DFT results

formula, symmetry, case, functional, remark, result, experimental value
CsPd2Rh2O8, Cmcm, -, r2SCAN, the magnetic order is undecided, magnetic moment per atom 0.08 Bohr magnetons per atom, -
(111)-oriented RhAsSe surface, #198, -, r2SCAN+rVV10, may be polar, γ_surf 1.69 J/m2, -
La4Cu3RhO12, P21/c, -, r2SCAN, -, shear elastic modulus 68 GPa; Young's modulus E 178 GPa, -
Sc2B3C, #63, -, r2SCAN, -, ρ 3.59 g/cm³; energy relative to competing phases 77 meV per atom; E_coh 6.44 eV/atom; Fermi-level density of states 0.20 per eV per atom, -
ScIr2Si2, #139, -, r2SCAN, -, ρ 10.33 g/cm³; energy relative to competing phases -4 meV per atom; E_coh 6.58 eV/atom; Fermi-level density of states 0.38 per eV per atom, -
GaAsO4, #62, -, r2SCAN+rVV10, -, heat of formation -1.70 eV/atom, GaAsO4 (P3121): formation enthalpy = -240.6 kcal/mol (298 K)
(11-20)-oriented Ta10Ge6Si surface, #162, -, r2SCAN, -, work function Φ 4.58 eV, -
Ag39Te4, #111, -, r2SCAN+rVV10, -, bulk modulus 88 GPa, -
SrIrGa4, #51, -, r2SCAN, -, heat of formation -0.53 eV/atom, -
Te24O49, #1, -, r2SCAN+rVV10, -, E_ST(h⁺) 1.30 eV; single-particle level of the hole polaron measured from the VBM 2.40 eV, -
Li3OCl, #221, -, r2SCAN, -, bulk modulus 57 GPa, -
Ti6Mo2N7, #123, -, r2SCAN, -, ρ 6.37 g/cm³; energy relative to competing phases 34 meV per atom; E_coh 6.45 eV/atom; Fermi-level density of states 0.38 per eV per atom, -
(021)-oriented Rb5CoSe4 surface, #36, -, r2SCAN+rVV10, may be polar, γ_surf 0.31 J/m2, -
LiCuAl2S4, #4, -, r2SCAN, -, ρ 2.76 g/cm³; energy relative to competing phases 8 meV per atom; E_coh 4.27 eV/atom, -
AgBi2Te4, R-3m, -, r2SCAN+rVV10, -, computed band gap 0.00 eV, -
cubic SrTiO3, #221, -, HSE06, -, magnetic moment per atom 0.00 Bohr magnetons per atom, -
ordered K0.5Li0.5InS2, #121, face: (0 0 1), "a learned potential, on slabs that it relaxed and DFT didn't", -, "average surface energy of the equilibrium crystal shape from slabs relaxed with a machine-learned potential rather than DFT 0.32 J/m2; fractional contribution of the dominant facet family to the Wulff surface area, using MLFF-relaxed rather than DFT-relaxed slabs 62 %; flatness of the Wulff polyhedron based on surface slabs relaxed only with a machine-learned force field 1; elongation of the Wulff construction from slabs optimized with a machine learning interatomic potential but not with DFT 1.13; equilibrium morphology sphericity (slabs optimised by ML potential, not by DFT) 0.86; {001} contribution to the surface area of the equilibrium crystal shape (ECS), from slabs optimized with an ML potential rather than DFT 25 %", -
TiTaN3, #161, -, r2SCAN, -, ρ 8.17 g/cm³; energy relative to competing phases 132 meV per atom; E_coh 6.74 eV/atom, -
LaFe8Sc15S32, #166, -, r2SCAN, -, ρ 3.23 g/cm³; energy relative to competing phases 49 meV per atom; E_coh 5.20 eV/atom, -
SrAs2Te, #63, -, HSE06, -, computed direct band gap 1.06 eV; computed E_g^SOC 0.89 eV, -
ordered Hf0.5Zr0.5O2, #14, -, r2SCAN, -, bulk modulus 233 GPa, -
BiCuOTe, #129, hydrogen interstitial (H_i), "r2SCAN, against HSE06's band edges", -, formation energy of interstitial H⁺ with the Fermi level at the valence band maximum 1.39 eV, -
Ta3Si4N9, #187, -, r2SCAN, -, largest site-resolved magnetic moment 0.28 Bohr magnetons; magnetization 0.04 T; magnitude of the spin polarisation of the Fermi-level density of states 70 %; min(E_non-FM) − E_FM -39 meV per magnetic atom, -
La3AsTe3, #161, -, a search for surface states (r2SCAN+rVV10), -, computed combined extension of occupied and unoccupied surface states into the gap 0.03 eV; computed energy by which filled surface states extend into the bandgap 0.03 eV; computed extent of unoccupied surface states into the band gap 0.00 eV, -
(0001)-oriented AlZrTe3Cl surface, #164, -, r2SCAN+D4, -, work function Φ 6.50 eV, -
NaLaBiScO6, #7, -, HSE06, -, computed direct band gap 3.73 eV, -
TaTeSe, P-3m1, -, PBEsol, -, heat of formation -0.57 eV/atom, -
(10-12)-oriented Ca3SbN surface, #194, -, r2SCAN, may be polar, γ_surf 1.14 J/m2, -
RbPb2I5, I4/mcm, -, vdW-DF3-opt2, -, ρ 6.17 g/cm³; energy relative to competing phases 3 meV per atom, -
Sn2Ge2O7, #2, -, r2SCAN, -, shear elastic modulus 41 GPa; Young's modulus E 106 GPa, -
Os2TaAl, #225, -, r2SCAN, -, shear elastic modulus 163 GPa; Young's modulus E 412 GPa, -
Ho3Ni6Al2, #229, -, r2SCAN, -, shear elastic modulus 59 GPa; Young's modulus E 151 GPa, -